LiSrAs (space group Pnma) was studied in PET-OMAD-S (machine-learned potential), where its bulk modulus equals 39 GPa.